orthorhombic NbNiPd$_2$ [Pmmn, orthorhombic] by r2SCAN => shear modulus of elasticity 71.9 GPa, Young's modulus E 194 GPa, transverse contraction ratio 0.35, mass density 10.6 g/cm^3, bulk modulus under hydrostatic loading 215 GPa, A^U 0.62
monoclinic Ca$_2$ScMoO$_6$ [C2/m, monoclinic] by r²SCAN+U => total magnetic moment per atom 0.00 μB/atom
monoclinic Ba$_4$FeRe$_2$O$_{12}$ [C2/m, monoclinic] by r²SCAN+U => E$_f$ -2.60 eV per atom
SrSc(PO4)2 [C2/m] by r2SCAN => average partial charge on strontium by Bader partitioning 1.71 e, average partial charge on scandium by Bader partitioning 2.23 e, average partial charge on phosphorus by Bader partitioning 3.89 e, average partial charge on oxygen by Bader partitioning -1.47 e